DFT results

amorphous InGaZnO4 quenched at 3 K/ps, O atom (bonded to 2 In and 2 Ga; 2.99 Å from the defect) at an O vacancy (charge +2; the missing O was bonded to 3 In; nearest metals In at 2.3 Å, In at 2.6 Å, In at 2.7 Å, Ga at 2.8 Å and Ga at 3.1 Å) / HSE06 on r2SCAN geometries (remark: such values missed their lab check; a learned potential made the glass) / ¹⁷O NMR quadrupolar coupling parameter C_Q 5.08 MHz